{"compound": "CsBaPS4", "space_group": "Pnma, orthorhombic", "system": "holes", "method": "HSE06 + SOC", "thermoelectric power (TEP) at 600 K with doping of 1e+18 per cubic centimetre [μV/K]": 678, "thermoelectric power (TEP) at 600 K with doping of 1e+19 per cubic centimetre [μV/K]": 480, "thermoelectric power (TEP) at 600 K with doping of 1e+20 per cubic centimetre [μV/K]": 282, "thermoelectric power (TEP) at 600 K with doping of 1e+21 per cubic centimetre [μV/K]": 92}